[r2SCAN with the gap of HSE06, with independent particles] Ta₂SnO₆ [#62]: maximum refractive index over all polarization directions at a wavelength of 532 nm = 2.45